According to r2SCAN meta-GGA, Ac(CN2)F (P21/m) has a number of electrons in occupied 2p states per N atom of 3.8, an occupied N 2p band centre relative to the VBM of -2.92 eV, a number of electrons in occupied 2p states per F atom of 5.4 and an occupied F 2p band centre relative to the VBM of -4.21 eV.

According to r2SCAN meta-GGA, TiTa2Al2 (P4/mbm) has a number of electrons in occupied 3d states per Ti atom of 2.8, a Ti 3d-band center vs. EF (occupied states) of -1.09 eV, a number of electrons in occupied 5d states per Ta atom of 4.2, a Ta 5d-band center vs. EF (occupied states) of -1.68 eV, a number of electrons in occupied 3p states per Al atom of 2.4 and an Al 3p-band center vs. EF (occupied states) of -2.71 eV.

According to r2SCAN meta-GGA, Ba2CuAl4Si3 (P-4m2) has a number of electrons in occupied 3p states per Si atom of 3.2 and a Si 3p-band center vs. EF (occupied states) of -3.57 eV.

At the r2SCAN meta-GGA level, CoFeTi4S8 (P-1) shows a number of electrons in occupied 3p states per S atom of 4.7 and a S 3p-band center vs. EF (occupied states) of -4.35 eV.